TASK run on Hg2SeTe in Pmn21, (110) surface, 12.0 Å film finished: conduction band minimum below the vacuum level = 3.76 eV
r²SCAN+D3(BJ) run on trigonal Ag₂HfCl₆ in P3̄1m, 2D form, 2 layers thick finished: calculated band gap = 2.98 eV
PET-OMAD-S (machine-learned potential) run on rhombohedral Pb₂CdSnSe₄ in R3̄m, neutral vacant Pb site, 32-atom supercell, elemental reference states finished: formation energy = 1.31 eV
MACE-MPA-0 (machine-learned potential) run on orthorhombic Ba₆Hf₃ZrO₁₄ in Amm2 finished: polycrystalline shear wave velocity = 3.073 km/s, θ_D from elastic constants = 401.4 K
PBEsol run on Ga4Al2AsSb5 in C2 finished: conduction-band effective mass = 0.03 m₀
LDA run on rhombohedral La₂NiCuO₆ in R3̄ finished: calculated band gap = 0.00 eV
HSE06 run on (112̄0) rhombohedral LaRh₂CoGa₄ surface in R3̄m, 4.2 Å thick film finished: electron work function = 3.80 eV
HSE06 run on (100) tetragonal ZrTaRu surface in I4mm, 11.1 Å thick film (remark: doubtful: it includes the strain energy of another functional's geometry) finished: surface formation energy = 2.83 J/m2
r²SCAN+D3(BJ) run on monoclinic WMoSSe₃ in P2/m finished: ΔH_f = -0.77 eV atom⁻¹
r²SCAN+rVV10 run on tetragonal MgYPd₅P₂ in P4/mmm, Ni replacing Pd (14-fold site), 1 out of 20 finished: substitution energy E_sub = 1.03 eV
r²SCAN+D3(BJ) run on monoclinic PtV₂Se₆ in C2/m finished: average volume per atom = 20.7 Å3/atom
LDA run on (111) L12 UPb₃ surface, 10.9 Å thick film (remark: not the ground state) finished: net magnetic moment μ = 0.63 Bohr magnetons per atom
PBEsol+DMFT run on tetragonal FePt₆Pd in P4/mmm finished: long-time d-shell moment in the paramagnet (maximum over sites) = 2.960 Bohr magnetons, largest instantaneous d-shell magnetic moment = 3.097 Bohr magnetons
r²SCAN+rVV10 run on (112̄0) rhombohedral MgTi₃O₆ surface in R3̄, 7.7 Å thick film finished: ionisation energy = 4.12 eV
HSE06 run on tetragonal Ta₂WSi₂ in P4/mbm finished: mean density of states in a window of roughly ±0.2 eV centred on E_F = 0.395 states/eV per atom
r²SCAN run on (112̄0) trigonal SrGa₂Si₂ surface in P3̄m1, 8.4 Å thick film (remark: doubtful: the gap is so narrow that the bands may be crossed or inverted) finished: calculated band gap = 0.10 eV
r²SCAN run on triclinic Ir₄Sb₃AsTe₄ in P1 finished: average volume per atom = 21.8 Å3/atom
r²SCAN+SOC run on monoclinic MgCd₂Zn₃Te₆ in Pm, neutral vacant Te site (site 4 of 6), 24-atom supercell, elemental reference states (remark: doubtful: it includes the strain energy of another functional's geometry) finished: formation energy = 2.87 eV
PBEsol run on rhombohedral Ba₃La₄O₉ in R3, P replacing O (site 3 of 3), 1 out of 18 finished: total spin magnetic moment of the cell = 1 Bohr magnetons, highest spin moment of any atom = 0.582 Bohr magnetons
HSE06 run on (110) orthorhombic Sr₂SnO₄ surface in Cmce, 13.0 Å thick film finished: mean distance to the closest neighbouring atom = 2.133 Å, geometric slab thickness excluding atomic radii = 12.27 Å, shortest interatomic distance = 1.950 Å
HSE03 run on tetragonal Bi₂O₂Te in I4/mmm, Cl replacing Te, 1 out of 5 finished: mean density of states in a window of roughly ±0.4 eV centred on E_F = 0.122 states/eV per atom
HSE06 run on MgLaAgSi2 in I-4m2 finished: calculated band gap = 0.00 eV
r²SCAN run on tetragonal Ti₄NbGe₃ in I4/mcm finished: average volume per atom = 16.1 Å3/atom
PBEsol+SOC run on TbNi2P2 in I4/mmm, (100) surface, 5.7 Å film finished: net magnetic moment μ = 1.18 Bohr magnetons per atom